At the r2SCAN + transition-state theory level, hydrogen interstitial (H_i) in amorphous In-Ga oxide with In:Ga = 1:1 (S5 (180-atom structural model)) (remark: a learned potential made the glass; not checked against measurements) shows a D(H⁺)/D(D⁺) at 100 °C of 2.6 and a D(H⁺)/D(D⁺) at 400 °C of 1.4.
At the r2SCAN + transition-state theory level, H interstitial in amorphous In-Al-Zn-O (In:Al:Zn = 3:1:2) (S4 (154-atom structural model)) (remark: a learned potential made the glass; not checked against measurements) shows a D(H⁺)/D(D⁺) at 100 °C of 1.2, a D(H⁺)/D(D⁺) at 200 °C of 1.2, a D(H⁺)/D(D⁺) at 300 °C of 1.2 and a D(H⁺)/D(D⁺) at 400 °C of 1.2.